Simulation summary

## bare Rh(111), surface Rh atom (bonded to 9 Rh, and to O of the adsorbate; 0.1 Å above the adsorbate-free surface's top heavy atom; one of 2 alike) beside intact adsorbed MoO2Cl2, coverage 1.01 per nm²
r2SCAN on r2SCAN+rVV10 geometries results
remark: at best metastable, as a reacted form is lower
Bader charge of Rh (ground state): 0.10 e
Bader charge of Rh (with the core hole, counting its charge): -0.03 e